With RPBE ΔSCF on r2SCAN+rVV10 geometries, we obtain for a Pt atom (in a molecule with no bond to the surface; bonded to 8 C) of intact adsorbed Pt(MeCp)Me3 on bare NiAl (110) substrate (coverage 1.08 per nm²) (remark: not checked against measurements; a charge-transfer final state, so the main line may lie higher; less sure for a transition metal in a compound) a core-level Pt 4f7/2 binding-energy shift (relative to Pt bonded to 8 C in gaseous Pt(MeCp)Me3, after adding the adsorbate-free surface's work function) of -0.78 eV.

With HSE06 ΔSCF on r2SCAN+rVV10 geometries, we obtain for a Pt atom (bonded to 4 C, and to 2 O of the surface) of intact adsorbed Pt(MeCp)Me3 on amorphous InGaZnO4 bearing 6.9 OH groups per square nanometer (coverage 0.86 per nm²) (remark: not checked against measurements; one small patch, and a learned potential made the glass; the surface is metastable, as it has a lower form; partly dissociated, with a bond stretched by over 18%; a bond of the surface opens; less sure for a transition metal in a compound) a core-level Pt 4f7/2 binding-energy shift (relative to Pt bonded to 8 C in gaseous Pt(MeCp)Me3) of -0.60 eV.

Calculations on a Pt atom (bonded to 5 C, and to Si of the surface) of intact adsorbed Pt(MeCp)Me3 on bare Si(100), with buckled dimers (p(2×2)) (coverage 0.85 per nm²) with HSE06 ΔSCF on r2SCAN+rVV10 geometries (remark: not checked against measurements; partly dissociated, with a bond stretched by over 18%; at best metastable, as a reacted form is lower; less sure for a transition metal in a compound) yield a core-level Pt 4f7/2 binding-energy shift (relative to Pt bonded to 8 C in gaseous Pt(MeCp)Me3) of -1.04 eV.